First-principles data

r2SCAN+rVV10 predicts that Co2Se3S [C2/m] has a unscreened plasma energy of free electrons of 3.73 eV, a least unscreened plasma energy over polarisations of 2.69 eV, a lowest plasmon of 21.96 eV, a sunlight absorbed by an opaque piece of 46 %, a daylight through a 10 nm film of 28 % and a width of hyperbolic range of 0.00 eV.
r²SCAN predicts that intermetallic Sr2PdGa7 [P-4m2] has a unscreened plasma energy of free electrons of 4.94 eV, a least unscreened plasma energy over polarisations of 3.41 eV, a lowest plasmon of 12.89 eV, a sunlight absorbed by an opaque piece of 38 %, a daylight through a 10 nm film of 18 % and a width of hyperbolic range of 0.00 eV.